DFT results

With r2SCAN+rVV10, we obtain for K3Tm3NpS8 (space group R-3m) an absolute local spin moment on Np with SOC included and 4f moments omitted of 2.77 Bohr magnetons.